Simulation summary

We ran optB88-vdW on Sn7Ge4Pb (P3m1, #156) and found that its near-Fermi-level density of states (DOS, window half-width ≈ 0.4 eV) is 0.125 states/eV per atom.

We ran MACE-MPA-0 (machine-learned potential) on Sr8AuN4 (R-3m, #166) (remark: without LO-TO splitting) and found that its maximum zone-center phonon frequency (no LO-TO splitting) is 380 cm^-1.

We ran DFT-r2SCAN on Sr6AsP2At3 (C2/c, #15) and found that its hole effective mass (harmonic mean over directions) is 0.695 m0 and its energy relative to the C2/m ordering with 67% unlike pairs is 0.000 meV/atom.

We ran DFT-PBEsol on GaAl2B2Sb5 (R3m, #160) (R3m order with 10% unlike pairs) and found that its energy relative to the R3m ordering with 20% unlike pairs is 1.790 meV/atom.

We ran DFT-r2SCAN on Y4GeBiSe2 (Cmmm, #65) and found that its near-Fermi-level density of states (DOS, window half-width ≈ 0.4 eV) is 0.285 states/eV per atom and its ΔE relative to the P2/m configuration is -27.92 meV/atom.

We ran MACE-MPA-0 (machine-learned potential) on AgCuPS4 (I-4, #82) (+1.5% biaxial strain in the (001) plane) and found that its E(ε) − E(0) is 0.441 meV/atom and its mean in-plane stress (negative in compression) is 0.191 GPa.

When C3H12AlN (R3m, #160) is calculated with DFT-HSE06 (remark: doubtful), the hole effective mass (harmonic mean over directions) is 3.431 m0.

When TiCoPtAl (I-4m2, #119) is calculated with r²SCAN+rVV10, the calculated band-gap energy is 0.00 eV.